Bi4InSe7 (P-3m1)
functional: Meep, on r2SCAN+rVV10
wire-grid polarisation extinction ratio for 248 nm light: 18.9 dB
wire grid polarizer transmission (248 nm): 49 %

BaCo2(PO4)2 (P-3), gap: own, wavelength: 589, thickness: 500
functional: r2SCAN+U with independent particles and r2SCAN+U's gap, at long wavelengths
index of refraction n(λ → ∞) at the independent-particle level: 1.658
long-wavelength birefringence in the independent-particle approximation: 0.015

BaAg2Zn3 (P6/mmm, #191), (21-30) facet
functional: r2SCAN meta-GGA
remark: perhaps lowered by a distortion
surface energy γ: 0.65 J m-2

Y3Bi2Te (Immm), wavelength: 1310, thickness: 10
functional: r2SCAN+rVV10
polarised reflectance contrast ΔR at 1310 nm: 13 points